substitutional Sb on the Ti site in amorphous Ru50Ti50, averaged over the different sites by PBEsol on r²SCAN geometries (remark: not checked against measurements; a learned potential made the glass; only 1 site gave a value; sites were chosen for an easy hop of the host's atom) -> binding energy to a neighboring Ti vacancy (positive = attractive) 0.33 eV, hopping barrier to a neighbouring vacant Ti site 0.74 eV
Pd on Ti's site in amorphous Ti47N33O20, mean over sites by RPBE on r²SCAN geometries (remark: not checked against measurements; a learned potential made the glass; only 2 sites gave a value; sites were chosen for an easy hop of the host's atom) -> binding energy to a neighboring Ti vacancy (positive = attractive) -0.47 eV, Q − Q_self for the vacancy hop, with Ti as the self-diffusing atom (barrier difference less binding) -0.15 eV
Ru on Ti's site in amorphous TiSi, mean over sites by r²SCAN (remark: not checked against measurements; a learned potential made the glass; some hops differ from the host atom's; sites were chosen for an easy hop of the host's atom) -> binding energy to a neighboring Ti vacancy (positive = attractive) -0.34 eV, Q − Q_self for the vacancy hop, with Ti as the self-diffusing atom (barrier difference less binding) 0.24 eV
substitutional Nb on the Ti site in amorphous Ti38B25N37, averaged over the different sites by PBEsol on r²SCAN geometries (remark: not checked against measurements; a learned potential made the glass; sites were chosen for an easy hop of the host's atom) -> binding energy to a neighboring Ti vacancy (positive = attractive) 0.04 eV
substitutional Nb on the Ti site in amorphous Ru50Ti50, averaged over the different sites by RPBE on r²SCAN geometries (remark: not checked against measurements; a learned potential made the glass; only 1 site gave a value; sites were chosen for an easy hop of the host's atom) -> binding energy to a neighboring Ti vacancy (positive = attractive) -0.03 eV, hopping barrier to a neighbouring vacant Ti site 1.05 eV
substitutional Mg on the Ti site in amorphous Ru50Ti50, averaged over the different sites by PBEsol on r²SCAN geometries (remark: not checked against measurements; a learned potential made the glass; only 1 site gave a value; sites were chosen for an easy hop of the host's atom) -> binding energy to a neighboring Ti vacancy (positive = attractive) -0.02 eV, hopping barrier to a neighbouring vacant Ti site 0.38 eV
substitutional Pt on the Ti site in amorphous Ti42C17N41, averaged over the different sites by r²SCAN (remark: not checked against measurements; a learned potential made the glass; some hops differ from the host atom's; only 2 sites gave a value; sites were chosen for an easy hop of the host's atom) -> binding energy to a neighboring Ti vacancy (positive = attractive) 0.50 eV, Q − Q_self for the vacancy hop, with Ti as the self-diffusing atom (barrier difference less binding) -0.62 eV
substitutional Pt on the Ti site in amorphous Ti42Si8N50, averaged over the different sites by RPBE on r²SCAN geometries (remark: not checked against measurements; a learned potential made the glass; some hops don't start from their lowest state; some hops differ from the host atom's; only 2 sites gave a value; sites were chosen for an easy hop of the host's atom) -> binding energy to a neighboring Ti vacancy (positive = attractive) -0.13 eV